{"formula": "a free-standing (001) film of 6 cation layers cut from polar orthorhombic (Pca21) Hf0.5Zr0.5O2", "case": "polar axis c, Hf and Zr in alternate planes, at +1.5% biaxial strain, with 1 × (OH⁻ added on the positive face and H⁺ added on the negative face) per 27 Å² cell", "xc": "PBEsol on r2SCAN+rVV10 geometries", "remark": "not checked against measurements", "surface formation energy (mean of both faces, relative to the equally strained crystal and free H2O at 0 K) [J m-2]": 1.18, "energy relative to the bulk monoclinic (P21/c) phase without strain and free H2O at 0 K [meV per cation]": 412.6, "parent-crystal energy at the film's strain, referenced to the bulk monoclinic P21/c phase at zero strain [meV per cation]": 79.5}
{"formula": "a free-standing (011) film of 12 cation layers cut from monoclinic (P21/c) ZrO2", "case": "bare", "xc": "r2SCAN+rVV10", "remark": "not checked against measurements", "surface formation energy (mean of both faces) [J m-2]": 1.80, "relative energy with the bulk monoclinic (P21/c) phase set to zero [meV per cation]": 355.6, "magnitude of the vacuum-level offset between the two faces [eV]": 0.00}
{"formula": "slab model of the monoclinic HfO₂ (001) surface (P21/c, free-standing, 6 cation layers)", "case": "2x1 slab supercell without adsorbates", "xc": "LDA on r2SCAN+rVV10 geometries", "remark": "not checked against measurements", "surface formation energy (mean of both faces) [J m-2]": 1.99, "relative energy with the bulk monoclinic (P21/c) phase set to zero [meV per cation]": 545.2, "magnitude of the vacuum-level offset between the two faces [eV]": 0.00}